[HSE12s] TiNiCuAl (F-43m): volume = 12.9 A^3/atom
[HSE06] Ti2ZnN (P63/mmc), -2.4% uniaxial strain along [1-100]: volume = 12.8 A^3/atom
[r²SCAN-L] RbMgSbI6 (P312): volume = 45.3 A^3/atom
[MACE-MPA-0 (machine-learned potential)] Sr4CdPbP2As2 (Pm): volume = 30.6 A^3/atom